Computed values

bare Co(0001), ordered monolayer of the thiol C8H18S (R-SH → RS* + ½ H2, R = octyl), 5.44 molecules per nm², 2 per cell by optB88-vdW on rev-vdW-DF2 geometries (remark: this kind of calculation missed its lab check; such changes were mostly too negative; noisy by about 0.05 eV) => ΔΦ -1.68 eV